Simulation summary

[detailed balance with unit sticking on rev-vdW-DF2] Mo(110) with adsorbed NH3 (remark: this method missed its lab check on binding energies): log10(kd/s⁻¹) for desorption at 200 °C = 4.3, log10(kd/s⁻¹) for desorption at 300 °C = 6.2, log10(kd/s⁻¹) for desorption at 400 °C = 7.5